DFT results

Q: What does r²SCAN give for a nanosheet of BiSbTe3 (remark: doubtful)?
A: The E_vac − E_VBM is 5.37 eV.